When AlEt3 adsorbed on a free monolayer of WSe2 (coverage 0.66 per nm², intact) is calculated with r²SCAN+rVV10, the shortest bond from adsorbate Al to surface Se is 3.10 Å.